Simulation summary

Calculations on an Y_Si center in β-SiC (defect charge -1, carrier-phonon scattering not included) with HSE06 (partly with r2SCAN force constants) + T-matrix and Boltzmann transport (remark: the same calculation in r2SCAN missed its lab check on dopants that give free carriers; the defect's scattering is probably a little low; may not be converged in the phonon mesh; from a small supercell, whose images affect the defect strongly) yield a lattice thermal conductivity (LTC) with 1 × 10^17 defects/cm^3 at T = 300 K of 535 W m-1 K-1, a κL at 300 K with 1 × 10¹⁸ defects/cm³ of 500 W m-1 K-1, a phonon thermal conductivity at 300 K and a defect density of 1 × 10¹⁹ cm⁻³ of 391 W m-1 K-1 and a lattice thermal conductivity at 300 K for a defect concentration of 1 × 10²⁰ cm⁻³ of 204 W m-1 K-1.